Computed values

r²SCAN+rVV10 with HSE06 band edges gives cubic Si(100) on a tetragonal MnO2(100) substrate a valence band offset of Si with respect to MnO2 of 1.50 eV and a conduction band offset of Si with respect to MnO2 of 0.844 eV.
r²SCAN+rVV10 with HSE06 band edges predicts that the 2D heterostructure PtSe2/PtTeSe (remark: this method failed a lab check: barrier for holes) has a valence band offset of PtTeSe with respect to PtSe2 of 0.276 eV.
r²SCAN+rVV10 gives Fm-3m CaF2(110) on P21/c Ba2TiO4(10-1) a work per unit area to separate the interface into two free surfaces of 0.994 J m-2, a minimum distance across the interface d_min of 2.23 angstrom and an interface dipole potential of -0.292 eV.
r²SCAN+rVV10 gives P42/mnm TiO2(101) on R-3m MgB9N(0001) a work per unit area to separate the interface into two free surfaces of 1.83 J m-2, a minimum distance across the interface d_min of 1.41 angstrom and an interface dipole potential of 0.313 eV.
r²SCAN+rVV10 with HSE06 band edges gives Fm-3m Au(111) on P21/m ZrSe3(001) (remark: this method failed a lab check: a barrier's change between two metals on one substrate) an electron barrier height of 0.234 eV and a hole barrier height of 0.712 eV.
DFT (r2SCAN) gives the (10-3) Hf2Ti3BN4 surface in C2/m an E_surf of 1.6 J m-2.
r²SCAN+rVV10 with HSE06 band edges predicts that I4/mmm Tb2O2Te(103) on Fd-3m Ge(110) (remark: 4f levels left out) has a valence band offset of Tb2O2Te with respect to Ge of -1.28 eV and a conduction band offset of Tb2O2Te with respect to Ge of -0.187 eV.
r²SCAN+rVV10 gives the rhombohedral MoS2(0001)/half-Heusler LiAlSi(110) interface a work per unit area to separate the interface into two free surfaces of 0.373 J m-2, a minimum distance across the interface d_min of 2.65 angstrom and an interface dipole potential of 0.866 eV.
r²SCAN+rVV10 gives Ia-3 Y2O3(110) on Fm-3m SnTe(110) a work per unit area to separate the interface into two free surfaces of 0.794 J m-2, a minimum distance across the interface d_min of 2.10 angstrom and an interface dipole potential of -1.83 eV.
DFT (r2SCAN) gives B20 CoSi in P213 an atomic volume of 11 A^3/atom.
DFT (r2SCAN) gives the potassium calcium aluminum fluoride KCaAl2F9 in C2221 a crystallographic density D_x of 3.07 g cm⁻³, an energy relative to competing phases of -7 meV per atom and a cohesive energy of the solid of 5.25 eV/atom.
r²SCAN+rVV10 with HSE06 band edges gives a fcc Au(100) contact on cation-ordered rock-salt Li3NbO4(100) (remark: this method failed a lab check: a barrier's change between two metals on one substrate) an electron barrier height of 2.08 eV and a hole barrier height of 3.41 eV.
DFT (r2SCAN) predicts that a MgTi gate electrode on amorphous Al2O3 (remark: a learned potential made the glass; this method failed a lab check: effective work function on HfO₂) has a WF_eff of 3.42 eV.
r²SCAN+rVV10 with HSE06 band edges gives a hexagonal Zr(10-11) contact on cubic TiCoSb(110) (remark: this method failed a lab check: a barrier's change between two metals on one substrate) an electron barrier height of 0.554 eV and a hole barrier height of 0.846 eV.
HSE06 with r²SCAN's spin-orbit shift predicts that InSe on ZrNI has a calculated energy gap of ZrNI of 1.17 eV and a calculated energy gap of InSe of 2.39 eV.
r²SCAN+rVV10 with HSE06 band edges gives WO3(001) with a Pd(111) overlayer an electron barrier height of 0.349 eV.
HSE06 with r²SCAN's spin-orbit shift predicts that the 2D heterostructure MoSSe/PtS2 has a calculated energy gap of PtS2 of 2.62 eV and a calculated energy gap of MoSSe of 1.94 eV.
r²SCAN+rVV10 gives P6/mmm NdGa2(0001) on Fm-3m CoSi2(110), fit 3 a work per unit area to separate the interface into two free surfaces of 3.02 J m-2, a minimum distance across the interface d_min of 2.59 angstrom and a ΔΦ (NdGa2 relative to CoSi2) of -1.63 eV.
DFT (r2SCAN) gives Al3Hf on amorphous Al2O3 (remark: a learned potential made the glass) a Φ_m of the separated electrode of 4.08 eV and an unrelaxed W_sep of 1.53 J m-2.
r²SCAN+rVV10 with HSE06 band edges predicts that an orthorhombic Nb2B3(010) contact on thortveitite-type In2Si2O7(010) (remark: this method failed a lab check: a barrier's change between two metals on one substrate) has an electron barrier height of 0.498 eV and a hole barrier height of 4.28 eV.
r²SCAN+rVV10 predicts that the α-Al(111)/monoclinic SrBi2O4(100) interface (remark: this method failed a lab check: work of separation) has a work per unit area to separate the interface into two free surfaces of 0.497 J m-2.
DFT (r2SCAN) gives LuCoSn in Pnma a B_0 of 81 GPa.
r²SCAN+rVV10 gives P21/m ZrTe3(001) on Fm-3m MgO(100) (remark: this method failed a lab check: work of separation) a work per unit area to separate the interface into two free surfaces of 0.378 J m-2.
r²SCAN+rVV10 gives the cubic ZrRu(111)/tetragonal WSi2(110) interface a work per unit area to separate the interface into two free surfaces of 4.90 J m-2, a minimum distance across the interface d_min of 2.37 angstrom and a ΔΦ (ZrRu relative to WSi2) of -0.253 eV.